Simulation summary

crystal, system, method, length of the shortest adsorbate-to-surface F-Re bond [Å]
F adatom on clean Re(0001), areal density of adsorbates: 0.95 nm⁻², r²SCAN+rVV10, 2.21